CH2CHCH(CH2)O* + O* → CH2CCH(CH2)O* + OH* step on the (100) surface of Rh
functional: optB88-vdW//rev-vdW-DF2
remark: not checked against measurements
energy change of the surface reaction, each species adsorbed on its own: 0.24 eV

I elimination from adsorbed cyclo[C(CH3)(SiI3)CHCHCHCH] to cyclo[C(CH3)(SiI2)CHCHCHCH]* and I* on the ZrSi2(021) surface terminated by Si (axes c < a < b)
functional: optB88-vdW//rev-vdW-DF2
remark: not checked against measurements
energy change of the surface reaction, each species adsorbed on its own: -1.36 eV

the reaction cyclo[C(O)CCCHCHCH]* → CCCHCHCHCO* on Ir(100)
functional: r2SCAN+rVV10//rev-vdW-DF2
remark: not checked against measurements
energy change of the surface reaction, each species adsorbed on its own: -0.91 eV

Si(100)-(2×1):H with one H on each dimer atom, etch step F2(g) → 2 F (together on a further Si), with the surface's Si-Si and Si-H parted, and Si-H formed (the first reaction of F2 near the Si-Si dimer bond of (*Si)2(*SiH)SiF), 1.18 nm^2 surface supercell
functional: rev-vdW-DF2//r2SCAN+rVV10
remark: not checked against measurements; other bonds change too
energy change from the separated reactants to the product: -7.13 eV